DFT results

r2SCAN ΔSCF on r2SCAN+rVV10 geometries gives an N atom (in C6H18N3Si; bonded to 2 C and Si, and to Ru of the surface; one of 2 alike) of reacted SiH(NMe2)3 (split into C6H18N3Si (on Ru) and H (on Ru)) on bare Ru(0001) (coverage 0.99 per nm²) (remark: its lab check passed, but had no case like this; other products may be lower) a BE(N 1s) relative to the Fermi edge with single-line experimental calibration of 399.05 eV.
r2SCAN ΔSCF on r2SCAN+rVV10 geometries predicts that an N atom (bonded to 2 C, and to Zn of the surface) of intact adsorbed pyridine on InGaZnO4 (amorphous, 6.9 surface OH per nm²) (coverage = 0.86/nm2) (remark: its lab check passed, but had no case like this; one small patch, and a learned potential made the glass; the surface is metastable, as it has a lower form; a bond of the surface opens) has a N 1s binding energy (referenced to the vacuum level of the adsorbate-free surface, calibrated to one measured line) of 404.66 eV.
RPBE ΔSCF on r2SCAN+rVV10 geometries gives a surface N atom (bonded to H and 3 Ti, and to Hf of the adsorbate; 0.1 Å above the adsorbate-free surface's top heavy atom; one of 2 alike) beside the adsorbed product of the step N-H* + HfCl4 → N-HfCl3* + HCl on TiN(111), with a full layer of NH in the places of the next N (coverage 1.08 per nm²) (remark: its lab check passed, but had no case like this; an idealized termination; the product may have lower forms) a BE(N 1s) relative to the Fermi edge with single-line experimental calibration of 397.00 eV and a N 1s core-level shift with respect to the substrate line of -0.22 eV.
PBEsol ΔSCF on r2SCAN+rVV10 geometries predicts that an N atom (bonded to 3 C, and to Hf of the surface) of intact adsorbed NMe3 on hydroxylated monoclinic HfO2 (-111) facet with 2.3 terminal OH and 2.3 μ-OH groups per nm² (coverage = 0.76/nm2) (remark: its lab check passed, but had no case like this) has a N 1s binding energy (referenced to the vacuum level of the adsorbate-free surface, calibrated to one measured line) of 404.93 eV.
PBEsol ΔSCF on r2SCAN+rVV10 geometries gives an N atom (bonded to 2 C and Si, and to Al of the surface) of intact adsorbed SiMe3(NMe2) on a-Al2O3 (7.2 F/nm²) (coverage = 0.90/nm2) (remark: its lab check passed, but had no case like this; one small patch, and a learned potential made the glass; the surface is metastable, as it has a lower form; a bond of the surface opens) a N 1s binding energy (referenced to the vacuum level of the adsorbate-free surface, calibrated to one measured line) of 406.20 eV.
PBEsol ΔSCF on r2SCAN+rVV10 geometries gives an N atom (in C2H9N2Si; bonded to H, N and Si) of the adsorbed product of the step O-SiMe2(NMe2)* + N2H4 → O-SiMe2(NHNH2)* + HNMe2 (earlier: SiMe2(NMe2)2 binds at O-H and loses NMe2 as HNMe2) on α-cristobalite SiO2 (101) with silanol number αOH = 4.9 nm⁻² (single silanols) (coverage = 0.61/nm2) (remark: its lab check passed, but had no case like this; the product may have lower forms) a N 1s binding energy (referenced to the vacuum level of the adsorbate-free surface, calibrated to one measured line) of 405.06 eV.
RPBE ΔSCF on r2SCAN+rVV10 geometries gives an N atom (bonded to 2 C and Zr, and to Mo of the surface; one of 3 alike) of intact adsorbed ZrCp(NMe2)3 on bare Mo(110) (coverage 0.89 per nm²) (remark: its lab check passed, but had no case like this) a BE(N 1s) relative to the Fermi edge with single-line experimental calibration of 398.82 eV.
HSE06 ΔSCF on r2SCAN+rVV10 geometries gives a surface N atom (bonded to 2 H and Si, and to Hf of the adsorbate; 0.1 Å above the adsorbate-free surface's top heavy atom) beside the adsorbed product of the step N-Hf(NH2)(NMe2)2* + NH3 → N-Hf(NH2)2(NMe2)* + HNMe2 (earlier: Hf(NMe2)4 binds at N-H and loses NMe2 as HNMe2, then NH3 replaces the grafted group's NMe2 with NH2, releasing HNMe2) on β-Si3N4(0001) surface with 6.0 NH2 and 6.0 NH groups per nm² (coverage = 0.67/nm2) (remark: its lab check passed, but had no case like this; the product may have lower forms) a N 1s binding energy (referenced to the vacuum level of the adsorbate-free surface, calibrated to one measured line) of 402.66 eV and a N 1s core-level shift with respect to the substrate line of 2.22 eV.